CoSi3P3 in No. 4 | DFT (r2SCAN) | band center of the strongest IR absorption: 471 cm-1 | absolute infrared intensity of the most intense band: 256 km/mol | sum of IR intensities: 2744 km/mol | highest longitudinal-optic (LO) polar mode frequency: 521 cm-1
AgNiGaF6 in P-31c | r2SCAN+U and HSE06 | band center of the strongest IR absorption: 386 cm-1 | absolute infrared intensity of the most intense band: 842 km/mol | sum of IR intensities: 1787 km/mol | highest longitudinal-optic (LO) polar mode frequency: 540 cm-1
NaErO2 in No. 166 | DFT (r2SCAN) | band center of the strongest IR absorption: 269 cm-1 | absolute infrared intensity of the most intense band: 1839 km/mol | sum of IR intensities: 2348 km/mol | highest longitudinal-optic (LO) polar mode frequency: 563 cm-1
YSnF7 in No. 14 | DFT (r2SCAN) | band center of the strongest IR absorption: 567 cm-1 | absolute infrared intensity of the most intense band: 405 km/mol | sum of IR intensities: 2548 km/mol | highest longitudinal-optic (LO) polar mode frequency: 652 cm-1
gallium dibromide in No. 52 | r2SCAN+rVV10 and r2SCAN | band center of the strongest IR absorption: 263 cm-1 | absolute infrared intensity of the most intense band: 62.4 km/mol | sum of IR intensities: 361 km/mol | highest longitudinal-optic (LO) polar mode frequency: 294 cm-1
ScInW2O8 in No. 164 | r2SCAN+U | band center of the strongest IR absorption: 796 cm-1 | absolute infrared intensity of the most intense band: 6614 km/mol | sum of IR intensities: 11121 km/mol | highest longitudinal-optic (LO) polar mode frequency: 1000 cm-1
Na6Be8O11 in No. 2 | DFT (r2SCAN) | band center of the strongest IR absorption: 851 cm-1 | absolute infrared intensity of the most intense band: 2707 km/mol | sum of IR intensities: 14067 km/mol | highest longitudinal-optic (LO) polar mode frequency: 1161 cm-1
MgFeCrO4 in P4122 | r2SCAN+U and HSE06 | band center of the strongest IR absorption: 430 cm-1 | absolute infrared intensity of the most intense band: 1082 km/mol | sum of IR intensities: 5022 km/mol | highest longitudinal-optic (LO) polar mode frequency: 706 cm-1
SRO in No. 11 | r2SCAN and HSE06 | band center of the strongest IR absorption: 430 cm-1 | absolute infrared intensity of the most intense band: 1270 km/mol | sum of IR intensities: 3597 km/mol | highest longitudinal-optic (LO) polar mode frequency: 842 cm-1
LaYTe3 in No. 63 | r2SCAN+rVV10 and r2SCAN | band center of the strongest IR absorption: 131 cm-1 | absolute infrared intensity of the most intense band: 503 km/mol | sum of IR intensities: 1457 km/mol | highest longitudinal-optic (LO) polar mode frequency: 210 cm-1
orthorhombic terbium cobaltite | r2SCAN+U | band center of the strongest IR absorption: 529 cm-1 | absolute infrared intensity of the most intense band: 695 km/mol | sum of IR intensities: 3842 km/mol | highest longitudinal-optic (LO) polar mode frequency: 691 cm-1
N2TeS2 in No. 12 | r2SCAN+rVV10 and r2SCAN | band center of the strongest IR absorption: 57 cm-1 | absolute infrared intensity of the most intense band: 1303 km/mol | sum of IR intensities: 3712 km/mol | highest longitudinal-optic (LO) polar mode frequency: 308 cm-1
CaLa2HfO6 in No. 14 | DFT (r2SCAN) | band center of the strongest IR absorption: 312 cm-1 | absolute infrared intensity of the most intense band: 1109 km/mol | sum of IR intensities: 9547 km/mol | highest longitudinal-optic (LO) polar mode frequency: 626 cm-1
MgGa2TiO6 in No. 146 | DFT (r2SCAN) | band center of the strongest IR absorption: 474 cm-1 | absolute infrared intensity of the most intense band: 2239 km/mol | sum of IR intensities: 9624 km/mol | highest longitudinal-optic (LO) polar mode frequency: 763 cm-1
YAuO3 in P21/m | DFT (r2SCAN) | band center of the strongest IR absorption: 546 cm-1 | absolute infrared intensity of the most intense band: 610 km/mol | sum of IR intensities: 3142 km/mol | highest longitudinal-optic (LO) polar mode frequency: 710 cm-1
YRuO4 in P21/c | r2SCAN and HSE06 | band center of the strongest IR absorption: 423 cm-1 | absolute infrared intensity of the most intense band: 1521 km/mol | sum of IR intensities: 10423 km/mol | highest longitudinal-optic (LO) polar mode frequency: 779 cm-1
MgBeTe2 in Pmn21 | r2SCAN+rVV10 and r2SCAN | band center of the strongest IR absorption: 382 cm-1 | absolute infrared intensity of the most intense band: 366 km/mol | sum of IR intensities: 1441 km/mol | highest longitudinal-optic (LO) polar mode frequency: 475 cm-1
C10H8MnN6O4S2 in No. 2 | r2SCAN+rVV10 and HSE06 | band center of the strongest IR absorption: 2064 cm-1 | absolute infrared intensity of the most intense band: 3832 km/mol | sum of IR intensities: 12935 km/mol | highest longitudinal-optic (LO) polar mode frequency: 3233 cm-1
ZnScGaO4 in No. 160 | DFT (r2SCAN) | band center of the strongest IR absorption: 315 cm-1 | absolute infrared intensity of the most intense band: 2260 km/mol | sum of IR intensities: 5304 km/mol | highest longitudinal-optic (LO) polar mode frequency: 696 cm-1
Ga4Cr2O9 in No. 165 | r2SCAN+U and HSE06 | band center of the strongest IR absorption: 503 cm-1 | absolute infrared intensity of the most intense band: 4076 km/mol | sum of IR intensities: 11482 km/mol | highest longitudinal-optic (LO) polar mode frequency: 730 cm-1
Li2GeVO5 in P4/nmm | r2SCAN+U and HSE06 | band center of the strongest IR absorption: 730 cm-1 | absolute infrared intensity of the most intense band: 2035 km/mol | sum of IR intensities: 6052 km/mol | highest longitudinal-optic (LO) polar mode frequency: 994 cm-1
Na2MgSi5O12 in No. 13 | DFT (r2SCAN) | band center of the strongest IR absorption: 993 cm-1 | absolute infrared intensity of the most intense band: 2025 km/mol | sum of IR intensities: 14922 km/mol | highest longitudinal-optic (LO) polar mode frequency: 1193 cm-1
Ca2ZnP2 in No. 36 | DFT (r2SCAN) | band center of the strongest IR absorption: 264 cm-1 | absolute infrared intensity of the most intense band: 657 km/mol | sum of IR intensities: 2685 km/mol | highest longitudinal-optic (LO) polar mode frequency: 353 cm-1
Ba2P2S6 in P21/c | r2SCAN+rVV10 and r2SCAN | band center of the strongest IR absorption: 588 cm-1 | absolute infrared intensity of the most intense band: 654 km/mol | sum of IR intensities: 2518 km/mol | highest longitudinal-optic (LO) polar mode frequency: 623 cm-1
Sr3P2S8 in No. 167 | r2SCAN+rVV10 and r2SCAN | band center of the strongest IR absorption: 564 cm-1 | absolute infrared intensity of the most intense band: 1360 km/mol | sum of IR intensities: 3347 km/mol | highest longitudinal-optic (LO) polar mode frequency: 587 cm-1
AgBiS2 in R-3m | DFT (r2SCAN) | band center of the strongest IR absorption: 85 cm-1 | absolute infrared intensity of the most intense band: 2380 km/mol | sum of IR intensities: 2989 km/mol | highest longitudinal-optic (LO) polar mode frequency: 235 cm-1
Al2SiO5 in Pnnm | DFT (r2SCAN) | band center of the strongest IR absorption: 578 cm-1 | absolute infrared intensity of the most intense band: 957 km/mol | sum of IR intensities: 6184 km/mol | highest longitudinal-optic (LO) polar mode frequency: 1088 cm-1
cobalt dititanate in No. 15 | r2SCAN+U and HSE06 | band center of the strongest IR absorption: 251 cm-1 | absolute infrared intensity of the most intense band: 1573 km/mol | sum of IR intensities: 12223 km/mol | highest longitudinal-optic (LO) polar mode frequency: 882 cm-1
SrCl2·6H2O in P321 | r2SCAN+rVV10 and r2SCAN | band center of the strongest IR absorption: 3516 cm-1 | absolute infrared intensity of the most intense band: 5107 km/mol | sum of IR intensities: 16218 km/mol | highest longitudinal-optic (LO) polar mode frequency: 3679 cm-1
Rb2CuVS4 in No. 70 | r2SCAN+rVV10 and r2SCAN | band center of the strongest IR absorption: 468 cm-1 | absolute infrared intensity of the most intense band: 690 km/mol | sum of IR intensities: 1402 km/mol | highest longitudinal-optic (LO) polar mode frequency: 498 cm-1
Na3MoO4F in Pnma | DFT (r2SCAN) | band center of the strongest IR absorption: 823 cm-1 | absolute infrared intensity of the most intense band: 665 km/mol | sum of IR intensities: 2929 km/mol | highest longitudinal-optic (LO) polar mode frequency: 935 cm-1
Y6NiSi2S14 in No. 143 | r2SCAN and PBEsol+U | band center of the strongest IR absorption: 290 cm-1 | absolute infrared intensity of the most intense band: 1910 km/mol | sum of IR intensities: 11644 km/mol | highest longitudinal-optic (LO) polar mode frequency: 576 cm-1